Task: estimate the DFT-r2SCAN result for YLuCr2O8 in Pmma (2 + 2 superlattice).
Answer: mean bond length at the Lu site for 8-fold coordination 2.334 Å

Q: What does DFT-HSE06 give for Bi2LuYO8 in No. 5 ((1,1) superlattice)?
A: The mean bond length at the Lu site for 8-fold coordination is 2.343 Å and the mean bond length at the Y site for 8-fold coordination is 2.363 Å.